At the RPBE//rev-vdW-DF2 level, the reaction Rh(C2H4)2(Cp)* → Rh(C2H4)(Cp)* + C2H4* on Rh(111) precovered with 7.6 CO per nm² (slab cell with a surface area of 1.57 nm²) (remark: any barrier to entering the layer is left out) shows an apparent activation energy relative to the gas-phase reactant of 3.11 eV.